First-principles data

r2SCAN gives amorphous silicon aluminum zinc sodium oxide (Si₀.₅₆Al₀.₁₇Zn₀.₁₅Na₀.₁₂O₁.₅₈₅) (remark: a learned potential made the glass) an ε(0) of 5.85. r2SCAN gives amorphous tin tungsten germanium oxide (Sn₀.₆₆W₀.₁₈Ge₀.₁₆O₂.₁₈) (remark: a learned potential made the glass) an ε(0) of 11.1.